DFT results

The [1-11]-oriented step edge on the (110) face of RuAl in Pm-3m, cubic (unreconstructed monolayer-high step modeled by a (5 4 -1) vicinal slab with 10.9 Å terraces, at the Ru site having 8 neighbors within a radius of 3.09 Å) was studied in GGA-PBEsol, where its z − z_bulk (z along the outward normal of the vicinal surface) equals -0.17 Å, its mean bond strain with respect to the bulk crystal equals -2.7 % and its occupied d-band center relative to the Fermi level equals -1.84 eV.
Within HSE06 on r2SCAN geometries, a Ga atom (bonded to 4 O; 2.32 Å from the defect) at an O vacancy holding two H (charge +2; as one H on metal and a hydroxyl; the missing O was bonded to 3 In and 1 Ga; nearest metals In at 2.1 Å, In at 2.2 Å, Ga at 2.3 Å, In at 2.4 Å and Ga at 3.4 Å) in amorphous InGaZnO4 (remark: such values missed their lab check; a learned potential made the glass) is found to have a nuclear quadrupole coupling constant C_Q of ⁷¹Ga of -24.0 MHz.
Within r²SCAN, the Σ5 (310)[001] symmetric tilt grain boundary in rock-salt MgO is found to have a minimum Mg-Mg separation of 2.87 Å, a shortest Mg–O separation of 1.97 Å and a minimum O-O separation of 2.89 Å.
An ordered monolayer of the phosphonic acid C11H25O3P (R-PO(OH)2 → RPO3H* + ½ H2, R = undecyl) on bare Mo(110) surface (4.77 molecules per square nanometre, with 1 in the computational cell) was studied in optB88-vdW on rev-vdW-DF2 geometries (remark: not checked against measurements; noisy by about 0.05 eV), where its work function of the bare surface equals 4.85 eV.
The reaction NH3(g) + H* → NH2* + H2(g) (exchange with a surface group; the molecule's H atom bonds to the surface group's H atom, and the rest of the molecule stays on the surface) at a surface Al atom on otherwise clean AlN(10-10) surface (slab model with a 1.23 nm² lateral cell) was studied in r2SCAN+rVV10, where its ΔE_ZPE of adsorption, prior to reaction equals 0.13 eV and its ΔZPE of reaction (separated reactants → separated products) equals -0.16 eV.
The etch step (*Ge)2(*GeCl)GeCl + H2O(g) + H2O(g) → (*Ge)2(*GeCl)Ge(OH) + HCl(g) + H2O(g) (H2O replacing Cl, with a second H2O as the proton's relay) on (2×1) Ge(100) with one chlorine atom chemisorbed on each atom of the surface dimers (simulation box with 1.28 nm² in-plane area) was studied in RPBE//r2SCAN+rVV10 (remark: r2SCAN+rVV10 missed its lab check on barriers; a higher saddle may lie on the way; a lower path may exist; the saddle may be that of another motion), where its reaction barrier measured from the adsorbed initial state equals 0.59 eV, its ETS (relative to separated reactants) equals 0.79 eV, its reverse barrier height (from an intermediate state) equals 0.13 eV and its maximum energy increase from any state to any later state along the reaction path, counting desorption equals 0.79 eV.
solid Ni(C4H7N2O2)2 (C4H7N2O2 has SMILES CC(=N[O-])C(C)=NO) (molecular crystal, space group C2/c) was studied in PBE0-D4//rev-vdW-DF2 (remark: the same calculation in rev-vdW-DF2 missed its lab check on differences between like compounds; the crystal has an imaginary mode), where its ΔE_sub (static, no vibrations) equals 140.2 kJ mol⁻¹, its molar sublimation enthalpy Δ_subH_m(298 K) equals 134.1 kJ mol⁻¹ and its D4 term of the sublimation energy excluding zero-point and thermal effects equals 134.2 kJ mol⁻¹.
gaseous ReO2Cl2 (name: dichlorodioxorhenium) was studied in ωB97X-D3(BJ), where its zero-point vibrational energy equals 0.249 eV, its lowest harmonic frequency equals 129 cm^-1 and its highest harmonic vibrational frequency equals 1096 cm^-1.